Calculated properties

We ran HSE06 hybrid DFT on Hg3Be2S5 (space group R3m) (-1% uniaxial strain along [0001]) and found that its calculated band gap is 1.12 eV.

When Ag₃AuCa (space group I4mm) is calculated with r2SCAN meta-GGA, the bulk modulus is 71 GPa.

When ScAg2Zn (space group Fm-3m) is calculated with GGA-PBEsol, the elastic constant C44 is 46.50 GPa and the Poisson's ratio (Hill average) is 0.392.

When GaAlPAs (space group P3m1) (+3% biaxial strain in the (0001) plane) is calculated with GGA-PBEsol, the volume is 22.5 Å³/atom.